First-principles data

* unsaturated bond on a Ge atom bonded to three other Ge atoms, close to the interface of Al2O3 on Ge(001), 0.7 Å into the Ge from interface 1, the upper (001) face of Ge against Al2O3, total charge 0, reaction: Ge-H + H2O → Ge-OH + H2: r2SCAN+rVV10 (remark: one path at one site in one model; an end point may not be fully relaxed; the path dips below its start; not checked against measurements) initial-state energy relative to the isolated neutral passivated site and gas-phase H2O 0.02 eV